## trisilylamine adsorbed on fluorinated rutile SnO2(110), with 4.7 terminal F and 4.7 bridging F per nm², coverage 0.78 per nm², reacted: 1 of its Si on 2 F, rearranged, and in the adsorbate 1 Si-H bond opened and 1 N-H bond formed
r²SCAN+rVV10 results
remark: not checked against measurements; electrons probably enter the slab's conduction band, so it's sensitive to the cell and method; depends on the slab's thickness; other products may be lower
ΔE$_{ads}$, reactive, from the gas phase (exothermic < 0): -2.09 eV

## hexafluoroacetylacetone (enol) adsorbed on GaN(0001), with OH on three in four of the top Ga atoms and H2O on the rest, coverage 0.95 per nm², reacted: split into C5HO2F6 (unbound) and H (on O), 1 O-H bond opened
RPBE-D3//r²SCAN+rVV10 results
remark: not checked against measurements; the slab has an unscreened polarization field; the surface is metastable, as it has a lower form; other products may be lower
ΔE$_{ads}$, reactive, from the gas phase (exothermic < 0): -0.71 eV

## F2 adsorbed on fluorinated bixbyite In2O3(111), with 3.4 bridging F per nm², coverage 0.56 per nm², reacted: split into 2 × F (on In), 1 F-F bond opened
rev-vdW-DF2//r²SCAN+rVV10 results
remark: not checked against measurements; other products may be lower
ΔE$_{ads}$, reactive, from the gas phase (exothermic < 0): -2.85 eV

## ClF$_{3}$ adsorbed on amine-functionalized monoclinic HfO$_{2}$(001) with bridging NH$_{2}$ and bridging OH at 3.8 and 3.8 per nm², respectively, coverage 0.95 per nm², reacted: split into FCl (unbound) and 2 × F (on Hf), 2 Cl-F bonds opened
rev-vdW-DF2//r²SCAN+rVV10 results
remark: not checked against measurements; the surface is metastable, as it has a lower form; other products may be lower
ΔE$_{ads}$, reactive, from the gas phase (exothermic < 0): -3.29 eV